Simulation summary

| Formula | Symmetry | Case | Method | Result |
|---|---|---|---|---|
| RbBr | - | (001)-cut slab, about 10 Å thick | DFT (PBEsol) | unit cell dimension a 4.838 angstrom; avg. NN distance r_NN 3.403 angstrom; z_max − z_min of the atomic positions 6.842 angstrom |
| antifluorite K2S | - | point defect Li_i[0], 24-atom cell, K-rich | MACE-MPA-0 (machine-learned potential) | formation energy E_f 0.6 eV |
| Ta3CN2 (010) | Amm2, orthorhombic | 18.5 Å film | DFT (LDA) | WF 4.5 eV |
| B3 AlP | - | point defect Se_P, 1 in 16 | DFT (PBE) | unit cell dimension a 5.513 angstrom; average distance from the dopant site to its 4 nearest neighbors 2.558 angstrom; change in average atomic volume 0.389 % |
| lonsdaleite-type Sn (0001) | - | 11.4 Å film, hydrogen-capped | DFT (r2SCAN) | IP 4.6 eV |
| PdBiSb | P-1, triclinic | - | DFT (PBE) | near-Fermi-level density of states (DOS, window half-width ≈ 0.2 eV) 0.416 states/eV per atom |
| NiSi (100) | Pmmn, orthorhombic | 17.7 Å film | DFT (r2SCAN) | near-Fermi-level density of states (DOS, window half-width ≈ 0.2 eV) 0.286 states/eV per atom |
| ordered Bi2Se0.5Te2.5 | - | point defect V_Te[0] (site 2 of 3) in a sheet, 20-atom cell | DFT (PBEsol) | calculated maximum bandgap in the neighbourhood of the Fermi energy 0.457 eV; calculated E_gap (HOMO-LUMO) 0.457 eV |